Computed values

According to HSE06 on r2SCAN geometries, an In atom (bonded to 5 O; 3.74 Å from the defect) at an O vacancy (charge 0; the missing O was bonded to 2 Ga and 1 Zn; nearest metals Ga at 1.6 Å, Ga at 1.7 Å, Zn at 2.6 Å, Ga at 3.3 Å and Zn at 3.5 Å) in amorphous InGaZnO4 of low density (5.24 g/cm³) (remark: such values missed their lab check, which had only other elements; a learned potential made the glass) has a QCC C_Q for In-115 of -360 MHz.